Simulation summary

[r2SCAN] orthorhombic AgAsS(101) (Pnma, no. 62), outermost layer S, subsurface Ag: workfunction = 4.60 eV
[r2SCAN] Sr2Ni3CuSi2 (P3m1), (0001) surface, ending in Cu over Si: workfunction = 4.84 eV
[r2SCAN] Fe3Co2Al3 (R3m), (0001) surface, ending in half a plane of Fe over Al, Co and Fe: workfunction = 4.00 eV
[r2SCAN] rhombohedral Zn3Cu6As4S12(10-11) (R3, no. 146), outermost layer AsS, subsurface As: workfunction = 5.71 eV
[r2SCAN] Sr2IrO4 (I41/acd), (103) surface, ending in SrO (out of Sr2IrO2) over O, SrIrO (out of Sr2IrO2), O, O, Sr2IrO2, O, O, Sr2IrO2 and O: workfunction = 3.21 eV
[r2SCAN] Sc2Ge3 (Immm), (101) surface, ending in Sc over 2 Ge: workfunction = 3.43 eV
[r2SCAN] rhombohedral RuCa3O6(21-34) (R-3, no. 148), outermost layer Ca3O6, subsurface 2 Ru: workfunction = 4.77 eV
[r2SCAN] monoclinic Al3Ho2Si2(001) (C2/m, no. 12), outermost layer half a layer of Al, subsurface Al and Ho: workfunction = 4.42 eV
[r2SCAN] monoclinic Ti2Hf2N3(100) (C2/m, no. 12), outermost layer N, subsurface Hf: workfunction = 5.13 eV
[r2SCAN] tetragonal Sn2AlLa9(001) (P4/mmm, no. 123), outermost layer 2 La, subsurface LaAl: workfunction = 3.14 eV
[r2SCAN] tetragonal Mg2BaSi2(001) (I4/mmm, no. 139), outermost layer half a layer of Ba, subsurface Si: workfunction = 2.45 eV
[r2SCAN] trigonal Ti6O(0001) (P-31c, no. 163), outermost layer half a layer of O, subsurface 3 Ti: workfunction = 4.29 eV
[r2SCAN] Ba2YCu4O8 (Cmmm), (001) surface, ending in Ba2YO2 over Cu4O6: workfunction = 1.52 eV
[r2SCAN] trigonal In3Pt2(10-10) (P-3m1, no. 164), outermost layer PtIn, subsurface PtIn: workfunction = 4.38 eV
[r2SCAN] NiAs-type PtSn (P63/mmc), (0001) surface, ending in Pt over Sn: workfunction = 4.76 eV
[r2SCAN] tetragonal Pt2Pd2Co(101) (I4/mmm, no. 139), outermost layer Pd, subsurface Pt: workfunction = 4.90 eV
[r2SCAN] A15 PtMo3(110), outermost layer Pt, subsurface Mo: workfunction = 4.91 eV
[r2SCAN] orthorhombic Pd5Zr(110) (Cmmm, no. 65), outermost layer Pd, subsurface Pd and Zr: workfunction = 4.54 eV
[r2SCAN] hexagonal CrTiP(10-10) (P-62m, no. 189), outermost layer Ti, subsurface P: workfunction = 4.06 eV
[r2SCAN] niobium tin carbide MAX phase(0001) (P63/mmc, no. 194), outermost layer Nb, subsurface C: workfunction = 4.65 eV
[r2SCAN] cubic AlIrTiMg(100) (F-43m, no. 216), outermost layer half a layer of TiAl, subsurface MgIr: workfunction = 3.73 eV
[r2SCAN] monoclinic Au2PtMgO4(001) (P2/m, no. 10), outermost layer 2 O, subsurface MgPt: workfunction = 7.75 eV
[r2SCAN] RuAs (Pnma), (100) surface, ending in As over As: workfunction = 5.11 eV
[r2SCAN+rVV10] rhombohedral SnCdAsP(10-11) (R3m, no. 160), outermost layer As, subsurface Sn: workfunction = 5.45 eV
[r2SCAN] BaAlGe (P-6m2), (0001) surface, ending in Ba over AlGe: workfunction = 2.68 eV
[r2SCAN] rhombohedral AgPtB(0001) (R-3m, no. 166), outermost layer Ag, subsurface Pt: workfunction = 3.60 eV
[r2SCAN] cubic AlZrAu2(100) (Fm-3m, no. 225), outermost layer 2 Au, subsurface ZrAl: workfunction = 4.83 eV
[r2SCAN] hexagonal Ga2Au2ZrSc(10-11) (P-6m2, no. 187), outermost layer half a layer of Au, subsurface Ga: workfunction = 3.89 eV
[r2SCAN] rhombohedral Al10Ba7(01-12) (R-3m, no. 166), outermost layer Ba, subsurface Ba and Al: workfunction = 2.18 eV
[r2SCAN] C40 niobium digermanide(10-10), outermost layer Nb, subsurface 2 Ge: workfunction = 3.78 eV
[r2SCAN+rVV10] La2RhBi4 (P-4m2), (100) surface, ending in LaRhBi2 over LaBi2: workfunction = 3.83 eV
[r2SCAN] orthorhombic ZnIr4B3(011) (Pmmm, no. 47), outermost layer Ir, subsurface B, Ir and B: workfunction = 4.86 eV